Simulation summary

- SiO2 (amorphous, dried, strained exposed Si, 1.4 free OH/nm²), reaction O-H* + Ge2H6 → O-GeH3* + GeH4, supercell area 1.45 nm², p_gas = 10 Pa: transition-state theory on HSE06-D3(BJ)//r2SCAN+rVV10 (remark: r2SCAN+rVV10 missed its lab check on sticking probabilities; one patch of a glass that a learned potential made; the slab has a lower form; with estimated vibrations) log10 of the net rate per site in s⁻¹, ignoring competing reactions (150 °C) -20.3, log10 of the net rate per site in s⁻¹, ignoring competing reactions (250 °C) -16.6, log10 of the net rate per site in s⁻¹, ignoring competing reactions (350 °C) -14.0, log10 of the net rate per site in s⁻¹, ignoring competing reactions (450 °C) -12.2
- clean (0001) surface of ruthenium, reaction RuCp2 → C10H9Ru* + H* (by C-H scission; RuCp2 = bis(cyclopentadienyl)ruthenium) at a full inhibitor layer of trimethoxy(propyl)silane (bound by Si(nPr)(OMe)3 → SiC6H15O3* + ½ H2; 1.9 per nm²), less one molecule per cell,, supercell area 1.57 nm², p_gas = 10 Pa: transition-state theory on rev-vdW-DF2//r2SCAN+rVV10 (remark: not checked against measurements; from a constrained structure, not a true saddle; the top may be a constrained point on the way into the layer; with estimated vibrations) log10 of the net rate per site in s⁻¹, ignoring competing reactions (150 °C) 0.7, log10 of the net rate per site in s⁻¹, ignoring competing reactions (250 °C) 0.5, log10 of the net rate per site in s⁻¹, ignoring competing reactions (350 °C) 0.4
- amorphous Si3N4 with 4.3 NH2 and 4.3 NH per nm², reaction NH2* + iPrOH → OiPr* + NH3 (iPrOH = isopropanol), 1.16 nm² cell, gas at 10 Pa: transition-state theory on ωB97M-V//r2SCAN+rVV10 (remark: r2SCAN+rVV10 missed its lab check on sticking probabilities; its edge-sharing tetrahedra may be unusually reactive; one patch of a glass that a learned potential made; the slab has a lower form; with estimated vibrations) log10 of the net rate per site in s⁻¹, ignoring competing reactions (150 °C) -10.7, log10 of the net rate per site in s⁻¹, ignoring competing reactions (250 °C) -8.8, log10 of the net rate per site in s⁻¹, ignoring competing reactions (350 °C) -7.6, log10 of the net rate per site in s⁻¹, ignoring competing reactions (450 °C) -6.6